Simulation summary

monoclinic Rb$_{2}$Sn$_{3}$Te$_{5}$ (C2/m) / HISS / calculated energy gap: 0.52 eV
triclinic C$_{18}$H$_{18}$Br$_{2}$N$_{2}$O$_{2}$ (P-1), pressurized to 2 GPa / r2SCAN+D3(BJ)-ATM / calculated energy gap: 3.47 eV
monoclinic IrNiCu$_{5}$ (Cm) / hybrid DFT (HSE06) / calculated energy gap: 0.00 eV
triclinic AgHg$_{2}$InSe$_{2}$S$_{2}$ (P1) / B1WC / calculated energy gap: 0.62 eV